[r2SCAN] CdZrWO₆ (P4₂nm, no. 102): conduction-band effective mass = 1.70 m0
[r2SCAN] TbN (Fm3̄m, no. 225): conduction-band effective mass = 0.17 m0